Simulation summary

When an F atom (bonded to C, and to Zr of the surface) of intact adsorbed hexafluorobutadiene on ZrO₂(-111) (monoclinic, hydroxylated, bridging OH at 4.5 nm⁻²) (coverage 0.75 per nm²) is calculated with r2SCAN ΔSCF on r2SCAN+rVV10 geometries (remark: its lab check passed, but had no case like this), the core-level F 1s binding energy (from the vacuum level of the adsorbate-free surface, calibrated to one measured line) is 691.41 eV.

When the (13 11 -1) free surface of Rh (metallic rhodium) in Fm-3m, No. 225 (unreconstructed, vicinal to (110)) is calculated with r2SCAN+rVV10 on rescaled PBEsol geometries (remark: not checked against measurements; run without spin, though a magnetic state lies lower), the surface energy is 3.07 J/m².

We ran HSE06 on r2SCAN geometries on an O atom (bonded to 1 In and 2 Zn; 4.00 Å from the defect) at an O vacancy with one H 3.6 Å away (charge -1; as H on metal; the missing O was bonded to 1 In, 2 Ga and 1 Zn; the metals nearest to the vacant site are Ga at 1.3 Å, In at 1.7 Å, Zn at 2.7 Å, Ga at 3.1 Å and Zn at 3.3 Å) in amorphous In-Ga-Zn oxide (In:Ga:Zn = 2:1:3) (remark: such values missed their lab check; a learned potential made the glass; metals trap two of the electrons, and in HSE06 such forms are almost never as stable as charge +1) and found that its quadrupole coupling C_Q of ¹⁷O is 5.27 MHz.

We ran ωB97M-V/C-PCM//B3LYP-D4 on Zr–O bond cleavage in ZrF₃-OZr(OH)₃ (a cluster model of ZrO₂) by HF together with H₃O⁺ in aqueous solution (3 further explicit waters, etchant at 1 mol/L, its parts already together, an alternative to the lowest path found, a path on which the metal first binds the new group) (remark: this method missed its lab check; the metal has fewer neighbors than in many solids, so may react far more easily than its film; the metal may hold too few waters; ωB97M-V's barriers on metals are below measured ones; forms with a further bridge, which can be much lower, were left out) and found that its Gibbs energy barrier at 25 °C (largest rise from the reactants or any minimum reached first) is 41.2 kJ/mol.